Within PBEsol on HSE06 geometries, Cr replacing In in bixbyite diindium trioxide (No. 206) (charge +2, spin 1/2, on the In site with 6 O at a mean 2.19 Å, about C2 symmetry) is found to have a total chromium spin population of 1.00 electrons, a total indium spin population of 0.03 electrons and a total oxygen spin population of -0.03 electrons.